Calculated properties

We ran HSE06//r²SCAN+rVV10 on the reaction 1/2 I2(g) → I(surface) on silicon (100) surface, initially bare with p(2×2) buckled dimers, with 13.5 × 10¹⁴ I atoms/cm² adsorbed (1.18 nm² cell) (remark: r2SCAN+rVV10 missed its lab check on metals; a rebuilt layer, which a real surface needn't reach) and found that its average reaction energy from zero to this coverage is -0.78 eV and its mean energy of reaction for raising the coverage from 10.2 per nm² to this value is 0.00 eV.
We ran r²SCAN+rVV10 on the reaction HCl(g) → Cl(surface) + 1/2 H2(g) on initially bare Co(0001), after adsorbing 9.5 Cl per nm² (0.63 nm² cell) (remark: this method missed its lab check) and found that its average reaction energy from zero to this coverage is -1.33 eV.
When the reaction H(surface) + HBr(g) → Br(surface) + H2(g) on diamond(100)-(2×1), with one H on each dimer atom, after replacing 7.9 H per nm² by Br (1.01 nm² cell) is calculated with RPBE//r²SCAN+rVV10 (remark: r2SCAN+rVV10 missed its lab check on metals), the average reaction energy from zero to this coverage is 1.30 eV and the mean energy of reaction for raising the coverage from 4.0 per nm² to this value is 1.61 eV.
We ran HSE06//r²SCAN+rVV10 on the reaction HCl(g) → HCl(surface, split or whole) on GaN(0001) with every outermost Ga singly capped (NH₂:NH₃ = 3:1), after adsorptive uptake of 5.7 HCl nm⁻² (1.05 nm² cell) (remark: not checked against measurements; a rebuilt layer, which a real surface needn't reach; the polar slab has an unscreened field) and found that its average reaction energy from zero to this coverage is -1.43 eV and its mean energy of reaction for raising the coverage from 3.8 per nm² to this value is -1.61 eV.
When the reaction N(surface) + 3/2 F2(g) → 3 F(surface) + 1/2 N2(g) on originally bare NbN(100) in which 10.3 N per nm² were replaced by 3 F apiece (0.78 nm² cell) is calculated with rev-vdW-DF2//r²SCAN+rVV10 (remark: not checked against measurements; a rebuilt layer, which a real surface needn't reach; the slab may be too thin), the average reaction energy from zero to this coverage is -9.41 eV.
We ran rev-vdW-DF2//r²SCAN+rVV10 on the reaction NH2(surface) + 1/2 Br2(g) → Br(surface) + 1/2 N2(g) + H2(g) on Br-for-NH₂ exchanged AlN(101̄0) at 1.1 per nm², with one NH₂ on each top Al and one H on each top N before the exchange (0.93 nm² cell) (remark: not checked against measurements) and found that its average reaction energy from zero to this coverage is -0.50 eV.
When the reaction 1/2 N2(g) → N(surface) on initially bare Rh(111), after adsorbing 1.3 N per nm² (0.75 nm² cell) is calculated with rev-vdW-DF2//r²SCAN+rVV10 (remark: r2SCAN+rVV10 missed its lab check; its electronic state is in doubt; r2SCAN+rVV10's magnetism here may be an artefact), the average reaction energy from zero to this coverage is -0.49 eV.
When the reaction 1/2 I2(g) → I(surface) on Ru(0001) slab, initially bare, with I surface coverage of 4.0 atoms per square nanometre (0.76 nm² cell) is calculated with RPBE//r²SCAN+rVV10 (remark: r2SCAN+rVV10 missed its lab check), the average reaction energy from zero to this coverage is -1.85 eV and the mean energy of reaction for raising the coverage from 1.3 per nm² to this value is -1.84 eV.
We ran RPBE//r²SCAN+rVV10 on the reaction H2S(g) → S(surface) + H2(g) on germanium (100) surface, initially bare with p(2×2) buckled dimers, with 0.8 × 10¹⁴ S atoms/cm² adsorbed (1.28 nm² cell) (remark: r2SCAN+rVV10 missed its lab check on metals) and found that its average reaction energy from zero to this coverage is -0.32 eV.
We ran rev-vdW-DF2//r²SCAN+rVV10 on the reaction N(g) → N(surface) on Mo(211) slab, initially bare, with N surface coverage of 8.3 atoms per square nanometre (0.97 nm² cell) (remark: r2SCAN+rVV10 missed its lab check; a rebuilt layer, which a real surface needn't reach; r2SCAN+rVV10's magnetism here may be an artefact) and found that its average reaction energy from zero to this coverage is -6.75 eV.
When the reaction 1/2 O2(g) → O(surface) on Ag(111) slab, initially bare, with O surface coverage of 6.9 atoms per square nanometre (0.86 nm² cell) is calculated with RPBE//r²SCAN+rVV10 (remark: r2SCAN+rVV10 missed its lab check; a rebuilt layer, which a real surface needn't reach), the average reaction energy from zero to this coverage is -0.14 eV and the mean energy of reaction for raising the coverage from 4.6 per nm² to this value is -0.26 eV.
When the reaction Cl(g) → Cl(surface) on initially bare Si0.5Ge0.5(100), with buckled dimers (p(2×2)), after adsorbing 8.2 Cl per nm² (1.23 nm² cell) is calculated with RPBE//r²SCAN+rVV10 (remark: r2SCAN+rVV10 missed its lab check on metals; a rebuilt layer, which a real surface needn't reach; one random arrangement of the alloy), the average reaction energy from zero to this coverage is -3.14 eV.
We ran HSE06//r²SCAN+rVV10 on the reaction O(surface) + H2S(g) → S(surface) + H2O(g) on initially bare tetragonal SrTiO3(001), SrO-ended, after replacing 2.5 O per nm² by S (1.21 nm² cell) (remark: not checked against measurements) and found that its average reaction energy from zero to this coverage is -1.22 eV and its mean energy of reaction for raising the coverage from 0.8 per nm² to this value is -1.10 eV.
When the reaction O(surface) + 2 HCl(g) → 2 Cl(surface) + H2O(g) on initially bare monoclinic WO3(001), after replacing 2.8 O per nm² by 2 Cl each (1.08 nm² cell) is calculated with rev-vdW-DF2//r²SCAN+rVV10 (remark: not checked against measurements), the average reaction energy from zero to this coverage is -0.50 eV and the mean energy of reaction for raising the coverage from 1.8 per nm² to this value is -0.52 eV.
When the reaction NH3(g) → N(surface) + 3/2 H2(g) on N-adsorbed InP(110) (θ = 2.7 N/nm², initially adsorbate-free surface) (1.47 nm² cell) is calculated with RPBE//r²SCAN+rVV10 (remark: r2SCAN+rVV10 missed its lab check on metals; a rebuilt layer, which a real surface needn't reach), the average reaction energy from zero to this coverage is 1.28 eV.
When the reaction HF(g) → F(surface) + 1/2 H2(g) on initially clean, unterminated 4H-SiC(112̄0) after adsorbing 22.4 nm⁻² of F (1.07 nm² cell) is calculated with RPBE//r²SCAN+rVV10 (remark: r2SCAN+rVV10 missed its lab check on metals; a rebuilt layer, which a real surface needn't reach), the average reaction energy from zero to this coverage is -0.99 eV.
When the reaction 1/2 H2(g) → H(surface) on H-adsorbed ZrN(100) (θ = 2.4 H/nm², initially adsorbate-free surface) (0.84 nm² cell) is calculated with rev-vdW-DF2//r²SCAN+rVV10 (remark: not checked against measurements), the average reaction energy from zero to this coverage is -0.04 eV and the mean energy of reaction for raising the coverage from 1.2 per nm² to this value is 0.01 eV.
We ran r²SCAN+rVV10 on the reaction 1/2 F2(g) → F(surface) on initially bare Au(100), after adsorbing 11.9 F per nm² (1.34 nm² cell) (remark: this method missed its lab check; a rebuilt layer, which a real surface needn't reach) and found that its average reaction energy from zero to this coverage is -1.92 eV and its mean energy of reaction for raising the coverage from 8.9 per nm² to this value is -1.73 eV.
We ran RPBE//r²SCAN+rVV10 on the reaction NH3(g) → N(surface) + 3/2 H2(g) on initially bare W(110), after adsorbing 3.5 N per nm² (0.85 nm² cell) (remark: r2SCAN+rVV10 missed its lab check) and found that its average reaction energy from zero to this coverage is -0.85 eV.
We ran RPBE//r²SCAN+rVV10 on the reaction O(surface) + 2 HF(g) → 2 F(surface) + H2O(g) on (0001)-oriented α-quartz SiO₂ with 2 F in place of each of 3.5 O atoms per nm² of its originally bare, siloxane-bridged surface (1.44 nm² cell) (remark: not checked against measurements; a rebuilt layer, which a real surface needn't reach) and found that its mean energy of reaction for raising the coverage from 2.8 per nm² to this value is -1.32 eV.
When the reaction 1/2 N2(g) → N(surface) on Al(100) slab, initially bare, with N surface coverage of 12.6 atoms per square nanometre (1.27 nm² cell) is calculated with rev-vdW-DF2//r²SCAN+rVV10 (remark: r2SCAN+rVV10 missed its lab check; a rebuilt layer, which a real surface needn't reach), the average reaction energy from zero to this coverage is -2.19 eV and the mean energy of reaction for raising the coverage from 9.4 per nm² to this value is -2.72 eV.
When the reaction HCl(g) → HCl(surface, split or whole) on (0001) surface of hexagonal La₂O₃, initially bare, after adsorbing 0.8 HCl per square nanometre (1.20 nm² cell) is calculated with RPBE//r²SCAN+rVV10 (remark: not checked against measurements), the average reaction energy from zero to this coverage is -1.25 eV.
We ran rev-vdW-DF2//r²SCAN+rVV10 on the reaction HF(g) → F(surface) + 1/2 H2(g) on F-adsorbed HfN(100) (θ = 7.4 F/nm², initially adsorbate-free surface) (0.81 nm² cell) (remark: not checked against measurements; r2SCAN+rVV10's magnetism here may be an artefact) and found that its average reaction energy from zero to this coverage is -2.24 eV.
We ran RPBE//r²SCAN+rVV10 on the reaction O(surface) + 1/2 S2(g) → S(surface) + 1/2 O2(g) on initially bare α-Al2O3(1-102), after replacing 6.6 O per nm² by S (1.22 nm² cell) (remark: not checked against measurements; a rebuilt layer, which a real surface needn't reach) and found that its average reaction energy from zero to this coverage is 2.00 eV.
We ran RPBE//r²SCAN+rVV10 on the reaction HF(g) → F(surface) + 1/2 H2(g) on F-adsorbed GaAs(110) (θ = 3.0 F/nm², initially adsorbate-free surface) (1.35 nm² cell) (remark: r2SCAN+rVV10 missed its lab check on metals; a rebuilt layer, which a real surface needn't reach) and found that its average reaction energy from zero to this coverage is -0.53 eV.
We ran rev-vdW-DF2//r²SCAN+rVV10 on the reaction H2O(g) → O(surface) + H2(g) on (111) surface of CoSi₂, terminated by a Si-Co-Si trilayer and initially bare, after adsorbing 16.4 O per square nanometre (1.10 nm² cell) (remark: not checked against measurements; a rebuilt layer, which a real surface needn't reach; the slab may be too thin) and found that its average reaction energy from zero to this coverage is -1.58 eV.
We ran RPBE//r²SCAN+rVV10 on the reaction O(surface) + F2(g) → 2 F(surface) + 1/2 O2(g) on fluorinated TiO₂(anatase)(101), 5.2 terminal / 5.2 bridging F per nm², with 0.9 O per nm² replaced by 2 F each (1.16 nm² cell) (remark: not checked against measurements; a rebuilt layer, which a real surface needn't reach) and found that its average reaction energy from zero to this coverage is -3.37 eV.
We ran rev-vdW-DF2//r²SCAN+rVV10 on the reaction O(surface) + 1/2 S2(g) → S(surface) + 1/2 O2(g) on initially bare MgO(100) with 8.5 O per 100 Å² replaced by S (1.41 nm² cell) (remark: not checked against measurements; a rebuilt layer, which a real surface needn't reach) and found that its average reaction energy from zero to this coverage is 2.47 eV.
We ran RPBE//r²SCAN+rVV10 on the reaction HBr(g) → HBr(surface, split or whole) on initially clean amorphous InGaZnO₄ after adsorption of 7.7 HBr/nm² (1.16 nm² cell) (remark: not checked against measurements; a rebuilt layer, which a real surface needn't reach; one patch of a glass that a learned potential made) and found that its mean energy of reaction for raising the coverage from 6.0 per nm² to this value is -1.01 eV.
When the reaction HF(g) → HF(surface, split or whole) on rutile-type GeO₂(110) slab with 8.4 HF per nm² adsorbed on its originally bare surface (1.07 nm² cell) is calculated with RPBE//r²SCAN+rVV10 (remark: not checked against measurements; sensitive to the slab's thickness), the average reaction energy from zero to this coverage is -0.65 eV and the mean energy of reaction for raising the coverage from 5.6 per nm² to this value is -0.32 eV.
We ran r²SCAN+rVV10 on the reaction 1/2 F2(g) → F(surface) on restructured C54 TiSi₂(001) with 7.7 F nm⁻² adsorbed on the initially bare surface (1.57 nm² cell) (remark: not checked against measurements; a rebuilt layer, which a real surface needn't reach) and found that its average reaction energy from zero to this coverage is -4.46 eV and its mean energy of reaction for raising the coverage from 5.1 per nm² to this value is -4.19 eV.